Calculated properties

Formula, Symmetry, Theory, Remark, Birefringence, observed
barite-type potassium perchlorate, -, DFT-r2SCAN, "of the electrons alone, at long wavelengths", 0.00400, -
Ba2ZnSi2O7, C2/c, DFT-r2SCAN, "of the electrons alone, at long wavelengths", 0.0237, -
praseodymium calcium oxyborate, Cm, DFT-r2SCAN, "of the electrons alone, at long wavelengths", 0.0327, -
CaTe₂O₅, P2₁/c, DFT-r2SCAN, "of the electrons alone, at long wavelengths", 0.169, -
rutile tin dioxide, -, DFT-r2SCAN, "of the electrons alone, at long wavelengths", 0.0863, "size of the birefringence 0.098 (cassiterite, at 589 nm)"
rutile TiO2, P42/mnm, DFT-r2SCAN, "of the electrons alone, at long wavelengths", 0.231, "size of the birefringence 0.287 (rutile, at 589 nm)"
calcite CaCO3, R-3c, DFT-r2SCAN, "of the electrons alone, at long wavelengths", 0.170, size of the birefringence 0.172 (chalk pigment)
wurtzite beryllium oxide, -, DFT-r2SCAN, "of the electrons alone, at long wavelengths", 0.0166, "size of the birefringence 0.015 (bromellite, at 589 nm)"